Simulation summary

r2SCAN+rVV10//rev-vdW-DF2 gives the reaction Rh(acac)(cod)* → Rh(CH3C(O)CHC(CH2)O)(cod)* + H* on Rh(211) precovered with 4.5 Si per nm² (1.78 nm² cell, acac: acetylacetonate, cod: 1,5-cyclooctadiene) (remark: the same calculation in rev-vdW-DF2 missed its lab check on clean surfaces' barriers; the clean surface was searched harder than the layer; the slab's lower magnetic state isn't used; it binds differently on the clean surface) an energy of the transition state less that on the clean surface, both relative to the gas of 0.59 eV.
r2SCAN+rVV10//rev-vdW-DF2 predicts that the reaction SiH2I2* → SiH2I* + I* on Si-terminated Mo3Si(110) precovered with 7.4 Br per nm² (1.35 nm² cell) (remark: the same calculation in rev-vdW-DF2 missed its lab check on clean surfaces' barriers; the layer rearranges into a higher form than its reference, and a lower one may exist; it binds differently on the clean surface) has an energy of the transition state less that on the clean surface, both relative to the gas of 3.21 eV.
optB88-vdW//rev-vdW-DF2 gives dissociation of one (CH3)3CN ligand from adsorbed Mo((CH3)3CN)2(N(CH3)2)2, giving Mo((CH3)3CN)(N(CH3)2)2* and (CH3)3CN*, on Mo(110) at a CH3 precoverage of 5.7 nm⁻² (supercell area of 1.75 nm²) (remark: the same calculation in rev-vdW-DF2 missed its lab check on clean surfaces' barriers; getting through the layer probably has a higher barrier; it binds differently on the clean surface) an energy of the transition state less that on the clean surface, both relative to the gas of 3.90 eV.
r2SCAN+rVV10//rev-vdW-DF2 predicts that the elementary step IrF6* → IrF5* + F* on the Cl-precovered (7.6 per nm²) Si-terminated IrSi(011) surface, axes b < a < c (supercell area of 1.57 nm²) (remark: the same calculation in rev-vdW-DF2 missed its lab check on clean surfaces' barriers; the barrier may be too high, as the path starts above the reactants' lowest state; the layer rearranges into a higher form than its reference, and a lower one may exist; the saddle is mainly another motion than the bond's breaking; the clean surface's value is doubtful) has an energy of the transition state less that on the clean surface, both relative to the gas of 2.22 eV.